First-principles data

the reaction H2O2* → 2 OH* on Ir(111) precovered with 7.8 Cl per nm², 1.03 nm² cell
functional: rev-vdW-DF2
remark: this method missed its lab check on clean surfaces' barriers; the saddle has no imaginary mode on a rigid slab; the layer rearranges into a higher form than its reference, and a lower one may exist; the search may have missed a lower arrangement of the layer; any barrier to entering the layer is left out; the saddle is mainly another motion than the bond's breaking
energy of the transition state relative to the gas-phase reactant: -0.41 eV

the reaction Mo((CH3)3CN)2(N(CH3)2)2* → Mo((CH3)3CN)2(N(CH3)2)* + N(CH3)2* on Mo(321) precovered with 3.0 N(CH3)2 per nm², 1.67 nm² cell
functional: rev-vdW-DF2
remark: this method missed its lab check on clean surfaces' barriers; any barrier to entering the layer is left out
energy of the transition state relative to the gas-phase reactant: 0.42 eV

(CH3)2NNH2(a) → CH3N(CH2)NH2(a) + H(a) on the Rh(111) surface with a preadsorbed fluorine density of 9.9 atoms/nm², 1.01 nm² cell
functional: optB88-vdW//rev-vdW-DF2
remark: the same calculation in rev-vdW-DF2 missed its lab check on clean surfaces' barriers; any barrier to entering the layer is left out
energy of the transition state relative to the gas-phase reactant: -2.78 eV

SiCl2I2(ads) → SiCl2I(ads) + I(ads) on Ti5Si3(0001) with mixed Si/Ti termination
functional: rev-vdW-DF2
remark: this method missed its lab check; the program warned about an electronic state; it probably has a faster way to split; a reactant or product has no intact minimum
energy of the transition state relative to the gas-phase reactant: -2.91 eV

reaction Ru(cymene)(chd)* → Ru(cyclo[CH2CHCHCHCHCH])(cymene)* + H* on Ru(10-15) precovered with 5.9 CO per nm², 1.69 nm² cell, chd: 1,3-cyclohexadiene, cymene: p-cymene
functional: RPBE//rev-vdW-DF2
remark: the barrier may be too high, as the path starts above the reactants' lowest state; any barrier to entering the layer is left out
energy of the transition state relative to the gas-phase reactant: 1.87 eV

reaction SiCl4* → SiCl3* + Cl* on Si-terminated CoSi2(111) precovered with 6.3 CH2CHCH2 per nm², 1.12 nm² cell
functional: rev-vdW-DF2
remark: this method missed its lab check on clean surfaces' barriers; the barrier may be too high, as the path starts above the reactants' lowest state; the surface itself rearranges; the layer rearranges into a higher form than its reference, and a lower one may exist; the search may have missed a lower arrangement of the layer; the barrier may be too low, as DFT didn't follow the whole path
energy of the transition state relative to the gas-phase reactant: 1.97 eV

dissociation of SiH2I2* into SiH2I* and I* on the Si-terminated C54 TiSi2(111) surface precovered with 15.4 F atoms/nm², 1.36 nm² cell
functional: RPBE//rev-vdW-DF2
remark: the layer has a lower arrangement that the search missed; the surface itself rearranges; counts from the reactant's rearranged layer; the top may be too high, as its layer is in a higher form than the reactant's; may include a further rebuilding of the surface
energy of the transition state relative to the gas-phase reactant: 3.22 eV

reaction SiH3N(CH3)2* → SiH2N(CH3)2* + H* on Ni/Si-terminated NiSi(111) with 1.9 dmap (1-dimethylamino-2-propoxide) per nm² preadsorbed, 1.54 nm² cell, dmap: 1-dimethylamino-2-propoxide
functional: rev-vdW-DF2
remark: this method missed its lab check on clean surfaces' barriers; the layer has a lower arrangement that the search missed; any barrier to entering the layer is left out
energy of the transition state relative to the gas-phase reactant: -0.89 eV

reaction SiH2Cl2* → SiH2Cl* + Cl* on Si-terminated NiSi2(111) precovered with 5.2 CH2CHCH2 per nm², 1.15 nm² cell
functional: RPBE//rev-vdW-DF2
remark: the layer has a lower arrangement that the search missed; the surface itself rearranges; the layer rearranges into a higher form than its reference, and a lower one may exist; the search may have missed a lower arrangement of the layer; the barrier may be too low, as DFT didn't follow the whole path
energy of the transition state relative to the gas-phase reactant: 2.29 eV

surface reaction SiF4(ad) → SiF3(ad) + F(ad) on the Si termination of tetragonal WSi2(112) in the presence of preadsorbed Si (14.5 atoms per nm²), 1.24 nm² cell
functional: optB88-vdW//rev-vdW-DF2
remark: the same calculation in rev-vdW-DF2 missed its lab check on clean surfaces' barriers; the barrier may be far too high, as the path may not begin at the reactant's lowest pose; the search may have missed a lower arrangement of the layer; DFT didn't follow the whole path
energy of the transition state relative to the gas-phase reactant: 0.34 eV
energy of the transition state less that on the clean surface, both relative to the gas: -0.27 eV

reaction Ni(CH2CHCH2)(Cp)* → Ni(CH2CHCH)(Cp)* + H* on Ni-terminated δ-Ni2Si(100) (axes b < a < c) precovered with 4.8 I per nm², 1.05 nm² cell
functional: RPBE//rev-vdW-DF2
remark: the barrier may be too high, as the path starts above the reactants' lowest state; the layer rearranges into a higher form than its reference, and a lower one may exist
energy of the transition state relative to the gas-phase reactant: 2.61 eV

elementary step SiHCl3* → SiCl3* + H* on the Si termination of tetragonal MoSi2(112) at 8.1 nm⁻² Cl precoverage, 1.24 nm² cell
functional: rev-vdW-DF2
remark: this method missed its lab check on clean surfaces' barriers; the layer has a lower arrangement that the search missed; the surface itself rearranges; the layer rearranges into a higher form than its reference, and a lower one may exist; may include a further rebuilding of the surface
energy of the transition state relative to the gas-phase reactant: 1.91 eV

Ru(CO)5* → Ru(CO)4* + CO* on Al-terminated RuAl(100) with 14.9 preadsorbed Al atoms/nm², 1.61 nm² cell
functional: RPBE//rev-vdW-DF2
remark: the surface itself rearranges; the layer is metastable; further bonds break past the saddle
energy of the transition state relative to the gas-phase reactant: 0.16 eV
energy of the transition state less that on the clean surface, both relative to the gas: 0.81 eV

the reaction SiH3N(CH3)2* → SiH2N(CH3)2* + H* on Si-terminated PtSi(011) (axes b < a < c) precovered with 3.8 CH3 per nm², 1.58 nm² cell
functional: RPBE//rev-vdW-DF2
remark: any barrier to entering the layer is left out
energy of the transition state relative to the gas-phase reactant: 0.82 eV

splitting of surface-bound Si3H8 into adsorbed SiH3SiHSiH3 and one hydrogen adatom on the silicon-terminated (10-12) face of NbSi2 precovered with 5.2 iodine atoms per square nanometer, 1.53 nm² cell
functional: rev-vdW-DF2
remark: this method missed its lab check on clean surfaces' barriers; the layer rearranges into a higher form than its reference, and a lower one may exist; any barrier to entering the layer is left out
energy of the transition state relative to the gas-phase reactant: -0.16 eV

splitting of surface-bound TaF5 into adsorbed TaF4 and one fluorine adatom on the aluminum-terminated (110) face of Al3Ta precovered with 17.9 tantalum atoms per square nanometer, 1.4 nm² cell
functional: RPBE//rev-vdW-DF2
energy of the transition state relative to the gas-phase reactant: -2.82 eV
energy of the transition state less that on the clean surface, both relative to the gas: -2.01 eV